Within HSE06 at r²SCAN's lattice, La on Hf's site next to Si on Hf's site in monoclinic HfO2 in P21/c (charge -1, C1 symmetry, local vibrational mode: the 2nd highest of 3) (remark: its lab check passed, but had no case like this; the structure may be metastable in r2SCAN) is found to have a harmonic wavenumber of 888 cm-1.

A gain peak (mostly the C-H stretch of CH bonded to two C and N) in the infrared difference spectrum (after less before, reacting groups only, field normal to the surface, 20 cm-1 line width) of the step SiH3(NiPr2) → SiH3* + NiPr2* on clean Mo(110) surface (simulation cell of 1.1 nm²) was studied in r²SCAN+rVV10 (remark: such values missed their lab check in r2SCAN+rVV10; the product may have lower forms), where its harmonic wavenumber equals 2679 cm-1.

The band of the O-H stretch of hydrogen-bonded OH bonded to Si (one mode per cell) at the reacting site before the step O-H* + O-HfI3* → (O)2HfI2* + HI (earlier: HfI4 binds at O-H and loses I as HI) on amorphous SiO2 with 4.1 OH per nm² (1.5 nm² cell) was studied in r²SCAN+rVV10 (remark: such values missed their lab check in r2SCAN+rVV10; one small patch, and a learned potential made the glass), where its harmonic wavenumber equals 3540 cm-1 and its harmonic wavenumber with D in place of H equals 2583 cm-1.

Within RPBE at r²SCAN's lattice, an aluminum–silver defect pair (Al_Zn–Ag_Zn) in wurtzite ZnO in P6_3mc (charge 0, C1 symmetry, local vibrational mode: the 3rd highest of 8) (remark: its lab check passed, but had no case like this) is found to have a harmonic wavenumber of 684 cm-1.

The band of the Ge-H stretch of GeH bonded to three Ge (the lower in wavenumber of 2 such; 2 modes per cell) at the reacting site after the step Ge-H* + SiMe3(NMe2) → Ge-SiMe3* + HNMe2 on H–Ge(111) (one Ge–H bond per surface Ge) (simulation cell of 1.2 nm²) was studied in rev-vdW-DF2 (remark: the product may have lower forms), where its harmonic wavenumber (intensity-weighted mean) equals 1931 cm-1.

Within rev-vdW-DF2, the band of the O-H stretch of weakly hydrogen-bonded OH bonded to two Zn (one mode per cell) at the reacting site after the step O-H* + SiH3(NiPr2) → O-SiH3* + HNiPr2 on OH-terminated amorphous InGaZnO4 (6.9 OH nm⁻²) (simulation cell of 1.2 nm²) (remark: such values missed their lab check in r2SCAN+rVV10; one small patch, and a learned potential made the glass; the product may have lower forms) is found to have a harmonic wavenumber of 3494 cm-1.

A gain peak (mostly the antisymmetric deformation of CH3 bonded to Si) in the infrared difference spectrum (after less before, reacting groups only, field normal to the surface, 20 cm-1 line width) of the step N-H* + SiMe3(NMe2) → N-SiMe3* + HNMe2 on amorphous Si3N4 with 4.3 NH2 and 4.3 NH per nm² (1.2 nm² cell) was studied in r²SCAN+rVV10 (remark: such values missed their lab check in r2SCAN+rVV10; one small patch, and a learned potential made the glass; the product may have lower forms), where its harmonic wavenumber equals 1454 cm-1.

Within r²SCAN+rVV10, a gain peak (mostly the antisymmetric C-H stretch of CH3 bonded to N; the higher in wavenumber of 2 such) in the infrared difference spectrum (after less before, reacting groups only, field normal to the surface, 20 cm-1 line width) of the step O-H* + Hf(NMe2)4 → O-Hf(NMe2)3* + HNMe2 on Si0.5Ge0.5(100), with OH on each dimer's Si and H on its Ge, on alternate sides of the row (simulation cell of 1.2 nm²) (remark: one random arrangement of the alloy; the product may have lower forms) is found to have a harmonic wavenumber of 3075 cm-1.

Within PBEsol, the band of the bend of OH bonded to two Al (the lower in wavenumber of 2 such; 2 modes per cell) at the reacting site before the step O-H* + RuCp2 → O-Ru(C5H5)* + CpH on hydroxylated α-Al2O3(0001), with 15.3 bridging OH per nm² (1.4 nm² cell) (remark: such values missed their lab check in r2SCAN+rVV10; less sure, as it couples to atoms that were held) is found to have a harmonic wavenumber (intensity-weighted mean) of 761 cm-1.

A nitrogen–magnesium defect pair (N_O–Mg_Zr) in monoclinic ZrO2 in P2_1/c (charge +3, at a 3-fold site of O, C1 symmetry, local vibrational mode: the highest of 3) was studied in r2SCAN (remark: its lab check passed, but had no case like this), where its harmonic wavenumber equals 1285 cm-1, its harmonic wavenumber (¹⁵N in place of ¹⁴N at the defect's N) equals 1261 cm-1 and its harmonic wavenumber (¹⁸O in place of ¹⁶O at an O 1.26 Å from the defect's N) equals 1263 cm-1.

A chlorine–selenium defect pair (Cl_i–Se_Si) in c-Si (charge 0, Cs symmetry, local vibrational mode: the only one, mainly a stretch of Si-Cl) was studied in PBEsol at r²SCAN's lattice, where its harmonic wavenumber (64-site cell, one k-point) equals 525 cm-1.

Within rev-vdW-DF2, the band of the C-H stretch of CH bonded to two C and Co (5 modes per cell) at the reacting site after the step CoCp(CO)2 → Co(C5H5)(CO)* + CO* on bare Ru(0001) (1.0 nm² cell) (remark: such values missed their lab check in r2SCAN+rVV10; the product may have lower forms) is found to have a harmonic wavenumber (intensity-weighted mean) of 3142 cm-1.

Within PBEsol at r²SCAN's lattice, a fluorine–sulfur defect pair (F_i–S_N) in wurtzite GaN in P6_3mc (charge 0, Cs symmetry, local vibrational mode: the 2nd highest of 7, mostly of atoms other than the defect's F) (remark: may lie within the host's longitudinal optical band) is found to have a harmonic wavenumber of 755 cm-1.

The band of the symmetric C-H stretch of CH3 bonded to C (the higher in wavenumber of 2 such; one mode per cell) at the reacting site after the step ZnEt2 → ZnEt* + Et* on clean Rh(111) surface (simulation cell of 1.0 nm²) was studied in PBEsol (remark: such values missed their lab check in r2SCAN+rVV10; the product may have lower forms), where its harmonic wavenumber equals 2926 cm-1.

A phosphorus–chlorine defect pair (P_C–Cl_C) in 4H-SiC (4H polytype, charge 0, Cs symmetry, local vibrational mode: the highest of 3, mainly a stretch of Si-P, in a phonon gap) was studied in RPBE at r²SCAN's lattice (remark: its lab check passed, but had no case like this), where its harmonic wavenumber equals 674 cm-1.

Within PBEsol at r²SCAN's lattice, a vacancy of Be next to interstitial H in wurtzite BeO in P63mc (charge -1, Cs symmetry, local vibrational mode: the highest of 3, mainly a stretch of O-H) is found to have a harmonic wavenumber of 2978 cm-1.